{"compound": "amorphous InGaZnO4 of low density (4.75 g/cm³)", "system": "Ga atom (bonded to 4 O; 3.62 Å from the defect) at an O vacancy (charge +2; the missing O was bonded to 3 In and 1 Ga; nearest metals In at 2.0 Å, Ga at 2.2 Å, In at 2.4 Å, In at 2.8 Å and Zn at 3.5 Å)", "method": "DFT (r2SCAN)", "remark": "not checked against measurements; a learned potential made the glass; without the cell's charged background, about 0.2 eV higher per unit of positive charge; with the core hole its sign may differ", "initial-state Ga 1s binding-energy shift (relative to its element's mean in the defect-free film) [eV]": -0.57, "initial-state Ga 1s binding-energy shift (relative to the same atom without the defect) [eV]": 0.12}
{"compound": "a-Ga-Zn-O (cation ratio Ga:Zn = 5:1)", "system": "Ga atom (with a share of the trapped electrons; neighbours O at 1.81, 1.84, 1.85 and 1.85 Å; nearest metal Ga at 2.80 Å; 2.34 Å from the defect) at an O vacancy (charge 0; the missing O was bonded to 2 Ga and 2 Zn; nearest metals Zn at 1.6 Å, Ga at 1.6 Å, Zn at 2.2 Å, Ga at 2.3 Å and Ga at 3.2 Å)", "method": "DFT (r2SCAN)", "remark": "not checked against measurements; a learned potential made the glass; with the core hole its sign may differ", "initial-state Ga 1s binding-energy shift (relative to its element's mean in the defect-free film) [eV]": 0.38, "initial-state Ga 1s binding-energy shift (relative to the same atom without the defect) [eV]": 0.40}
{"compound": "amorphous Ga2O3", "system": "Ga atom (bonded to 5 O; 3.05 Å from the defect) at an O vacancy (charge 0; the missing O was bonded to 2 Ga; nearest metals Ga at 1.3 Å, Ga at 1.6 Å, Ga at 3.0 Å, Ga at 3.5 Å and Ga at 3.7 Å)", "method": "DFT (r2SCAN)", "remark": "not checked against measurements; a learned potential made the glass; includes a lasting rearrangement of the glass; with the core hole its sign may differ", "initial-state Ga 1s binding-energy shift (relative to its element's mean in the defect-free film) [eV]": -0.06, "initial-state Ga 1s binding-energy shift (relative to the same atom without the defect) [eV]": -0.14}
{"compound": "amorphous 1:1:4 indium-gallium-zinc oxide", "system": "Ga atom (bonded to 4 O; 3.77 Å from the defect) at interstitial H (charge +1; as a hydroxyl; nearest metals Zn at 2.5 Å, Zn at 2.5 Å, In at 2.6 Å, Zn at 2.7 Å and In at 2.7 Å)", "method": "DFT (r2SCAN)", "remark": "not checked against measurements; a learned potential made the glass; includes a lasting rearrangement of the glass; without the cell's charged background, about 0.2 eV higher per unit of positive charge; with the core hole its sign may differ", "initial-state Ga 1s binding-energy shift (relative to its element's mean in the defect-free film) [eV]": -0.15, "initial-state Ga 1s binding-energy shift (relative to the same atom without the defect) [eV]": 0.05}
{"compound": "amorphous In-Ga-Zn oxide (In:Ga:Zn = 1:3:2)", "system": "Ga atom (neighbours O at 1.83, 1.86, 1.87 and 1.89 Å; nearest metal Ga at 3.09 Å; 2.32 Å from the defect) at interstitial H (charge +1; as a hydroxyl; nearest metals Ga at 2.3 Å, Zn at 2.4 Å, Ga at 3.3 Å, Zn at 3.3 Å and Zn at 3.4 Å)", "method": "DFT (r2SCAN)", "remark": "not checked against measurements; a learned potential made the glass; without the cell's charged background, about 0.2 eV higher per unit of positive charge; with the core hole its sign may differ", "initial-state Ga 1s binding-energy shift (relative to its element's mean in the defect-free film) [eV]": 0.62, "initial-state Ga 1s binding-energy shift (relative to the same atom without the defect) [eV]": 0.53}